Calculations on BiPd5 (Cmme) (+2.25% strain applied along the [100] axis) with r2SCAN yield a longest center-to-vertex distance in the Pd coordination polyhedron of 3.028 Å and a mean transverse strain ε_trans of -0.879 %.

Calculations on Cu6InV (P4/mmm) (in the VPd6In lattice) with LDA yield a near-Fermi-level density of states (DOS, window half-width ≈ 0.2 eV) of 0.696 states/eV per atom, a near-E_F spin polarization of 27.07 % and a largest on-site spin moment of 1.679 μ_B.

Calculations on a sheet of Ge3TeSeS4 (on the lattice of Sn3TeSeS4) with rSCAN (remark: doubtful) yield a hole eff. mass (directional harmonic avg.) of 5.151 mₑ.

With HISS, we obtain for C9H5N (P-1) (pressurized to 1 GPa) a calculated electronic band gap of 4.11 eV.

Calculations on Al5Co3IrPt (P4mm) with BEEF-vdW (remark: doubtful) yield a near-Fermi-level density of states (DOS, window half-width ≈ 0.2 eV) of 0.412 states/eV per atom.

With PBEsol, we obtain for Br5ClCs2Ti (I4mm) (remark: doubtful) an average electron effective mass of 1.81 mₑ.

Calculations on InGa5P2Sb4 (P3m1) (+1.5% biaxial strain in the (0001) plane) with HSE06 yield a calculated electronic band gap of 0.00 eV.

With SevenNet-0 (machine-learned potential), we obtain for ordered Cd0.4Zn0.6Se (I-4m2) (+1.2% (001) biaxial strain) a cell volume per atom of 26.2 Å^3/atom.

With HSE12s, we obtain for Hf4TiMo (Amm2) (at 4 GPa) a calculated electronic band gap of 0.00 eV.

Calculations on Ga4GeSb2Te (Fmm2) (chemically ordered, I-42m) with HSE06 yield a calculated electronic band gap of 0.80 eV.

With N12, we obtain for C8H18N4O6 (P21/c) an average electron effective mass of 5.52 mₑ.

With PET-OMat-S (machine-learned potential), we obtain for AgAlMgSe3 (Cm) (-3% strain applied along the [010] axis) a cell volume per atom of 25.6 Å^3/atom.